Calculated properties

compound & space group & case & theory & remark & result \\
\hline
GaAl$_4$AsSb$_4$ & R3m, no. 160 & (11$\bar{2}$0) surface plane, slab thickness = 6.4 Å & PBEsol+D3(BJ) & doubtful: the gap is so narrow that the bands may be crossed or inverted & computed E$_{gap}$ 0.13 eV \\
ScIr$_2$In & P4/mmm, no. 123 & $\mathrm{Ag_{Ir}}$, on 1 of 16 sublattice sites & SOGGA11 & - & density of states within about 0.4 eV of the Fermi energy 0.291 states/eV per atom \\
Nb$_4$C$_2$SiGe & P$\bar{6}$m2, no. 187 & - & DFT-HSE06 & doubtful: it includes the strain energy of another functional's geometry & enthalpy of formation -0.68 eV atom⁻¹ \\
RbGeF2Cl & P21/m & Te substituting for Cl, 1 in 6 & DFT-r2SCAN & - & lattice parameter a 5.270 angstrom; unit-cell edge length b 6.065 angstrom; c lattice constant 7.751 angstrom; average nearest-neighbor distance at the doped site 2.715 angstrom; change in cell volume per atom 1.533 % \\
LaMn$_2$Al$_2$C & P4/mmm, no. 123 & $\mathrm{V_{Al}}^{0}$, 24-atom host supercell & DFT-r2SCAN & doubtful: the cell may not be fully relaxed & density of states within about 0.4 eV of the Fermi energy 0.540 states/eV per atom; near-E$_F$ spin polarization 15.13 %; total spin magnetic moment of the cell 20.38 μ_B; largest single-site spin moment (m$_{max}$) 2.759 μ_B \\
NaCd$_2$InS$_4$ & I$\bar{4}$2m, no. 121 & (100) surface plane, slab thickness = 9.0 Å & HISS & - & electron affinity 4.06 eV \\
HfPt$_2$ & - & thin film exposing the (101) face, film thickness ca. 13 Å, Miller indices {301} in the underlying tetragonal lattice, Cu substitution at the outermost Pt positions & DFT-PBEsol & - & avg. NN distance r$_{NN}$ 2.660 angstrom; separation of the outermost nuclei along the surface normal 11.16 angstrom; nearest-neighbour separation between a substitutional atom and the host film 2.540 angstrom \\
Ga$_2$Al$_3$P$_5$ & I$\bar{4}$m2, no. 119 & $\mathrm{S_{P}}$ (site 1 of 3), on 1 of 25 sublattice sites & DFT-HSE06 & doubtful: it includes the strain energy of another functional's geometry & substitution energy E$_{sub}$ 0.68 eV \\
Hf2Ti2CN3 & P4/mmm & S substituting for C, 1 in 4 & PET-OMAD-S (machine-learned potential) & - & substitution energy E$_{sub}$ 0.03 eV \\
ScBi$_3$Se$_6$ & P2$_1$/m, no. 11 & - & PET-OMAD-S (machine-learned potential) & - & enthalpy of formation -0.65 eV atom⁻¹ \\
InGa$_6$As$_6$Sb & Cm, no. 8 & - & HSEsol & - & computed E$_{LUMO}$ − E$_{HOMO}$ 0.199 eV \\
K2MgGeS4 & C2 & - & WC & - & electron effective mass 0.37 m_0 \\
ε-InSe & P-6m2 & Be substituting for Se (site 2 of 2), 1 in 16 & optB86b-vdW & doubtful: it includes the strain energy of another functional's geometry & substitution energy E$_{sub}$ 3.68 eV \\
La$_3$Si$_2$CO$_9$F$_3$ & Amm2, no. 38 & - & DFT-PBEsol & doubtful: the cell and its end members may not have kept one structure & mixing enthalpy with respect to P$\bar{6}$2m LaCO$_3$F and P$\bar{6}$2m LaSiO$_3$F -2.153 meV per atom \\
KNa2P & Pmmn & - & evGW0@r2SCAN & - & computed E$_{gap}$ 1.09 eV \\
Ta$_3$W$_{13}$ & Amm2, no. 38 & $\mathrm{C_{i}}^{0}$, supercell of 32 atoms, under tantalum-rich conditions & DFT-r2SCAN & - & defect formation energy 1.18 eV \\
GaSi$_2$GeC$_3$N & Pm, no. 6 & - & DFT-HSE06 & - & mean bond length at the Si site for 4-fold coordination 1.856 angstrom; mean bond length at the Ge site for 4-fold coordination 1.960 angstrom \\
CaPtPdGa2 & I-4m2 & Ge substituting for Ga, 1 in 10 & DFT-HSE06 & doubtful: it includes the strain energy of another functional's geometry & substitution energy E$_{sub}$ 0.08 eV \\
Nb2MoRu4Ag & P4/mmm & - & GAM & - & density of states within about 0.4 eV of the Fermi energy 0.803 states/eV per atom \\
ScAsO4 & Cmcm & - & GAM & - & electron effective mass 0.84 m_0 \\
ScPtGa & P$\bar{6}$m2, no. 187 & $\mathrm{Nb_{Sc}}$, on 1 of 12 sublattice sites & MACE-MPA-0 (machine-learned potential) & - & substitution energy E$_{sub}$ 1.09 eV \\
La$_2$Cu$_3$Ga$_6$ & P31m, no. 157 & $\mathrm{Cu_{Ga}}^{0}$ (3-fold site), 33-atom host supercell & DFT-PBEsol & - & density of states within about 0.4 eV of the Fermi energy 0.529 states/eV per atom \\
CdAt$_2$ & R$\bar{3}$m, no. 166 & - & HLE17 & - & computed largest gap near E$_F$ 2.150 eV; computed E$_{LUMO}$ − E$_{HOMO}$ 2.150 eV \\
Zr$_2$Pd$_2$Au & Cmcm, no. 63 & - & DFT-r2SCAN & - & atomic volume 18.3 Å^3/atom \\